Computed values

tetragonal Nb2Ni9Pd (P4/mmm)
functional: r2SCAN+SOC
magnetocrystalline anisotropy coefficient: 0.14 MJ/m³
E_MCA: 0.12 meV per magnetic atom

tetragonal ordered Zr0.5Ti1.5Fe (P4/mmm)
functional: r2SCAN
mean spins by Hirshfeld partitioning (Fe): 1.35 μB

monoclinic Ag3IrO8Pd3 (C2/m)
functional: r2SCAN
V_zz at the Ir nucleus: -17.7 ×10²¹ V/m²
electric field gradient asymmetry η at the iridium nucleus: 0.84
modulus of the iridium nuclear quadrupole coupling e²Qq/h: 350 MHz
frequency of the uppermost Ir NQR line: 194 MHz

tetragonal Al8IrSc2 (P4/mmm), 193Ir Mössbauer spectrum
functional: r2SCAN
electric quadrupole splitting at the iridium nucleus: 0.97 mm/s
V_zz at the Ir nucleus: 6.30 ×10²¹ V/m²
electric field gradient asymmetry η at the iridium nucleus: 0.00

half-Heusler TiPtSn (F-43m), holes
functional: HSE06+SOC
thermoelectric power at 600 K and a carrier density of 1e+18 cm⁻³: 711 μV/K
thermoelectric power at 600 K and a carrier density of 1e+19 cm⁻³: 513 μV/K
thermoelectric power at 600 K and a carrier density of 1e+20 cm⁻³: 317 μV/K
thermoelectric power at 600 K and a carrier density of 1e+21 cm⁻³: 140 μV/K

hexagonal NNaSn (P63mc)
functional: r2SCAN
powder d_eff: 9.91 pm/V
maximum SHG coefficient d for parallel pump and harmonic polarizations: 11.0 pm/V

tetragonal Ag4Se4Ti (I-42m)
functional: HSE06+SOC
ratio of a-axis electrical conductivity to relaxation time at 900 K without doping: 9.6e-05 ×10¹⁸ per Ω m s
intrinsic electrical conductivity in the c direction divided by the relaxation time at 900 K: 1.8e-05 ×10¹⁸ per Ω m s

2D heterostructure Bi2Te2Se/MgPSe3
functional: r2SCAN+rVV10
interfacial dipole: 0.056 eV

tetragonal CaIr4LaSi4 (P4/mmm), 193Ir Mössbauer spectrum
functional: r2SCAN
electric quadrupole splitting at the iridium nucleus: 0.21 mm/s

orthorhombic GePdS (Pca21)
functional: r2SCAN+SOC
remark: The undoped crystal's own electrons and holes change the coefficient by 10 μV/K or more up to 10¹⁸ per cm³ at 300 K, up to 10¹⁹ at 600 K and up to 10²⁰ at 900 K, and the second set's often at heavier doping and lower temperature too. Those values, of which some even have their sign reversed, hang on the gap, and on giving electrons and holes the same relaxation time. r2SCAN usually makes a gap too narrow. HSE06 gives these bands a gap of 0.46 eV
Seebeck coefficient S_b of the undoped material at 300 K: -85 μV/K

orthorhombic Bi3Ir2Mg8 (Cmmm)
functional: r2SCAN
V_zz at the Ir nucleus: 8.05 ×10²¹ V/m²
electric field gradient asymmetry η at the iridium nucleus: 0.06
modulus of the iridium nuclear quadrupole coupling e²Qq/h: 159 MHz
frequency of the uppermost Ir NQR line: 79.5 MHz

tetragonal NiPt6Sc (P4/mmm)
functional: r2SCAN+SOC
magnetocrystalline anisotropy coefficient: 0.14 MJ/m³
E_MCA: 0.11 meV per magnetic atom

monoclinic IrO6SnSr2 (P21/c)
functional: r2SCAN shifted to the HSE06 gap
coefficient of direct absorption for 589 nm light: 32 per μm

wolframite indium orthoniobate, Nb_i defect
functional: r2SCAN with HSE06 band edges
(5+/4+) transition level above the valence band: 2.88 eV
(5+/4+) transition level below the conduction band: 1.92 eV
(4+/3+) transition level above the valence band: 3.12 eV
(4+/3+) transition level below the conduction band: 1.69 eV
(3+/2+) triple donor level above the valence band: 3.18 eV
(3+/2+) triple donor level below the conduction band: 1.63 eV

SnSiP3 (Pnma), electrons
functional: r2SCAN+SOC
remark: The undoped crystal's own electrons and holes change the coefficient by 10 μV/K or more up to 10²¹ per cm³ at 300 K, up to 10²¹ at 600 K and up to 10²¹ at 900 K, and the second set's often at heavier doping and lower temperature too. Those values hang on the overlap, and on giving electrons and holes the same relaxation time. r2SCAN can close a real gap. HSE06 gives these bands no gap
thermoelectric power at 900 K and a carrier density of 1e+18 cm⁻³: -3 μV/K
thermoelectric power at 900 K and a carrier density of 1e+19 cm⁻³: -3 μV/K

rhombohedral terbium monobromide (R-3m)
functional: r2SCAN+rVV10
E_f: -1.5 eV/atom